DFT results

r2SCAN meta-GGA gives heavily carbon-doped AlSb (F-43m, 1.1×10²¹ dopant atoms/cm³ on 6.25% of the antimony sites) (neutral dopant repeated periodically, cell clamped at the dopant-free r2SCAN+rVV10 lattice, SO coupling ignored) (remark: not checked against measurements) a number of valence-band holes per acceptor of 1.
TASK on r²SCAN+rVV10 geometries gives 2H-MoSe2 (space group P63/mmc) with V replacing 4.17% of the Mo atoms (6.7×10²⁰ cm⁻³) (periodically doped bulk layered solid, neutral dopants, cell held at the pristine r2SCAN+rVV10 size and shape, no spin-orbit interaction) (remark: not checked against measurements) a number of valence-band holes per acceptor of 1.
HSE06 on r²SCAN geometries predicts that Tl-substituted Si3Ge (P-4m2, 12.5% of the Ge sublattice, dopant concentration 1.5×10²¹ cm⁻³) (non-SOC calculation, ordered alloy host at its undoped r2SCAN lattice constants, periodic neutral impurity array) (remark: not checked against measurements) has a number of valence-band holes per acceptor of 1 and a theoretical band gap of the pristine host of 0.905 eV.
HSE06 on r²SCAN geometries gives heavily doped AlP (F-43m) with 3.12% substitution of P by C ([C] = 7.6×10²⁰ cm⁻³) (neutral dopants in a periodic supercell, undoped r2SCAN lattice parameters, without SOC) (remark: not checked against measurements) a number of valence-band holes per acceptor of 1 and a theoretical band gap of the pristine host of 2.285 eV.
r2SCAN meta-GGA predicts that Cd-substituted GaAlAs2 (P-4m2, 12.5% of the Al sublattice, dopant concentration 1.4×10²¹ cm⁻³) (non-SOC calculation, ordered alloy host at its undoped r2SCAN lattice constants, periodic neutral impurity array) (remark: not checked against measurements) has a number of valence-band holes per acceptor of 1.
r2SCAN meta-GGA predicts that AlSb (F-43m) with Zn on 3.12% of the Al sites (5.4×10²⁰ cm⁻³) (periodic array of neutral dopants, at the undoped r2SCAN+rVV10 lattice, no spin-orbit coupling) (remark: not checked against measurements) has a number of valence-band holes per acceptor of 1.
LAK on r²SCAN geometries gives heavily doped CdTe (F-43m) with 6.25% substitution of Te by Sb ([Sb] = 9.0×10²⁰ cm⁻³) (neutral dopant repeated periodically, cell clamped at the dopant-free r2SCAN+rVV10 lattice, SO coupling ignored) (remark: not checked against measurements) a number of valence-band holes per acceptor of 1.
LAK on r²SCAN geometries gives AlP (F-43m) with Mg on 3.12% of the Al sites (7.6×10²⁰ cm⁻³) (periodic array of neutral dopants, at the undoped r2SCAN lattice, no spin-orbit coupling) (remark: not checked against measurements) a number of valence-band holes per acceptor of 1.
r2SCAN meta-GGA gives cubic BN (F-43m) doped with C on 3.12% of the N sites (2.7×10²¹ cm⁻³) (ordered neutral dopants, r2SCAN lattice parameters of the pristine host, site symmetry -43m, spin-orbit coupling neglected) (remark: not checked against measurements; another form is close in energy, and other methods may prefer it) a number of valence-band holes per acceptor of 1.
r2SCAN meta-GGA gives heavily doped AlSb (F-43m) with 1.56% substitution of Al by Zn ([Zn] = 2.7×10²⁰ cm⁻³) (neutral dopant repeated periodically, cell clamped at the dopant-free r2SCAN+rVV10 lattice, SO coupling ignored) (remark: not checked against measurements) a number of valence-band holes per acceptor of 1.
LAK on r²SCAN geometries gives GaSb (F-43m) with C on 3.12% of the Sb sites (5.5×10²⁰ cm⁻³) (periodic array of neutral dopants, at the undoped r2SCAN+rVV10 lattice, no spin-orbit coupling) (remark: not checked against measurements) a number of valence-band holes per acceptor of 1.
HSE06 on r²SCAN geometries predicts that heavily doped CdTe (F-43m) with 3.12% substitution of Te by P ([P] = 4.5×10²⁰ cm⁻³) (neutral dopant repeated periodically, cell clamped at the dopant-free r2SCAN+rVV10 lattice, SO coupling ignored) (remark: not checked against measurements) has a number of valence-band holes per acceptor of 1 and a theoretical band gap of the pristine host of 1.543 eV.